Simulation summary

(010) Mg3Ga2Al surface [No. 72], t_film = 14.2 Å
functional: HSE06
remark: doubtful
density of states within about 0.2 eV of the Fermi level: 0.262 states/eV per atom

(010) In2Te surface [No. 12], t_film = 10.9 Å
functional: PBEsol
density of states within about 0.2 eV of the Fermi level: 0.352 states/eV per atom

Sc3NiZn2 [No. 65]
functional: LDA
density of states within about 0.2 eV of the Fermi level: 0.738 states/eV per atom

(101) RhPdBi4 surface [No. 123], t_film = 11.6 Å
functional: r²SCAN+SOC
remark: doubtful: the k-mesh, or the interpolation on it, may be too coarse
density of states within about 0.2 eV of the Fermi level: 0.472 states/eV per atom

(100) ScZrSi surface [No. 129], t_film = 12.0 Å
functional: r²SCAN
density of states within about 0.2 eV of the Fermi level: 0.867 states/eV per atom

(001) Pt5Ni7 surface [No. 12], t_film = 11.0 Å
functional: HSE06
remark: doubtful: the cells may be in different spin or electronic states, so their differences needn't come from the stated change
density of states within about 0.2 eV of the Fermi level: 0.303 states/eV per atom
spin polarisation near the Fermi level: -22.17 %
largest spin moment on one atom: 1.222 μB

Sr2PtI, (010)-oriented film, about 9 Å thick, orientation given in the ordered crystal's axes, with bromine in place of the outermost iodine
functional: r²SCAN
density of states within about 0.2 eV of the Fermi level: 0.424 states/eV per atom

(10-10) FeIrGa surface [No. 189], t_film = 16.4 Å
functional: LDA
density of states within about 0.2 eV of the Fermi level: 0.793 states/eV per atom
spin polarisation near the Fermi level: -24.81 %
largest spin moment on one atom: 2.714 μB

(10-10) BaPd2Au surface [No. 166], t_film = 8.0 Å
functional: HISS
density of states within about 0.2 eV of the Fermi level: 0.331 states/eV per atom

(100) Nb8V2Mo surface [No. 12], t_film = 22.6 Å
functional: HSEsol
density of states within about 0.2 eV of the Fermi level: 1.014 states/eV per atom

ScRuIn [No. 189]
functional: LDA
density of states within about 0.2 eV of the Fermi level: 0.825 states/eV per atom

(110) Ti2VSn surface [No. 123], t_film = 7.0 Å
functional: LDA
density of states within about 0.2 eV of the Fermi level: 1.313 states/eV per atom

(110) Heusler HfPd2Sn surface, t_film = 6.9 Å
functional: r²SCAN+SOC
density of states within about 0.2 eV of the Fermi level: 0.671 states/eV per atom

Zr3CoBi [P21/m]
functional: HSE06
density of states within about 0.2 eV of the Fermi level: 0.584 states/eV per atom

SrRuSi2 [P21/m], (100) surface, 9.0 Å film
functional: r²SCAN
density of states within about 0.2 eV of the Fermi level: 0.382 states/eV per atom

TiAuAl [No. 107]
functional: HSE06
density of states within about 0.2 eV of the Fermi level: 0.412 states/eV per atom
mean Fermi velocity: 5.288 10⁵ m/s

ScZnIn [No. 189]
functional: r²SCAN
density of states within about 0.2 eV of the Fermi level: 0.648 states/eV per atom

Y2RhSn [P21/m], (100) surface, 17.4 Å film
functional: r²SCAN
density of states within about 0.2 eV of the Fermi level: 0.631 states/eV per atom

Ni7GaP2 [No. 139]
functional: r²SCAN
density of states within about 0.2 eV of the Fermi level: 0.492 states/eV per atom

(100) Sc3AsTe surface [No. 11], t_film = 6.4 Å
functional: PBEsol
density of states within about 0.2 eV of the Fermi level: 1.342 states/eV per atom

(110) Co2PdAl3 surface [No. 123], t_film = 4.0 Å
functional: PBEsol
density of states within about 0.2 eV of the Fermi level: 0.839 states/eV per atom
spin polarisation near the Fermi level: -31.20 %
largest spin moment on one atom: 0.891 μB

(11-20) PtPd2Te3Se3 surface [No. 156], t_film = 7.8 Å
functional: WC
density of states within about 0.2 eV of the Fermi level: 0.445 states/eV per atom

(110) In5As2Sb3 surface [No. 12], t_film = 7.8 Å
functional: r²SCAN
remark: doubtful: the cells may differ in a second way, such as a distortion that only some of them made, so their differences needn't come from the stated change
density of states within about 0.2 eV of the Fermi level: 0.178 states/eV per atom

(101) AgCu9 surface [No. 123], t_film = 7.7 Å
functional: HSEsol
remark: doubtful: the k-mesh, or the interpolation on it, may be too coarse
density of states within about 0.2 eV of the Fermi level: 0.235 states/eV per atom

Co2Pt, (110)-oriented film, slab thickness ca. 7 Å, Miller indices {100} referred to the underlying cubic lattice
functional: LDA (VWN)
density of states within about 0.2 eV of the Fermi level: 1.187 states/eV per atom
spin polarisation near the Fermi level: -59.44 %
largest spin moment on one atom: 1.871 μB

(110) SrY4Rh5 surface [No. 123], t_film = 9.6 Å
functional: HSE06
remark: doubtful
density of states within about 0.2 eV of the Fermi level: 0.465 states/eV per atom

(110) Hf5TaFe4 surface [No. 123], t_film = 8.8 Å
functional: PBEsol
density of states within about 0.2 eV of the Fermi level: 0.969 states/eV per atom

HfNb3C2N2 [No. 8]
functional: PBEsol
density of states within about 0.2 eV of the Fermi level: 0.369 states/eV per atom
shear modulus (Hill average): 154.3 GPa
Young's modulus (Hill average): 396.6 GPa
Poisson's ratio (Hill average): 0.285
longitudinal speed of sound in a polycrystal: 7.297 km/s
transverse speed of sound in a polycrystal: 3.998 km/s

V4W3Mn [P4/mmm], (110) surface, 6.4 Å film
functional: HSE06
density of states within about 0.2 eV of the Fermi level: 0.802 states/eV per atom

TaW2SnS8 [Cm], sheet, 2 layers
functional: r²SCAN+SOC
density of states within about 0.2 eV of the Fermi level: 0.274 states/eV per atom

(0001) Ag8Cu surface [No. 162], t_film = 20.8 Å
functional: LDA
density of states within about 0.2 eV of the Fermi level: 0.288 states/eV per atom

BaMgAuAg [No. 160]
functional: PBEsol
density of states within about 0.2 eV of the Fermi level: 0.507 states/eV per atom
mean Fermi velocity: 5.861 10⁵ m/s
shear modulus (Hill average): 19.89 GPa
Young's modulus (Hill average): 51.51 GPa
elastic constant C11: 83.79 GPa
elastic constant C12: 36.98 GPa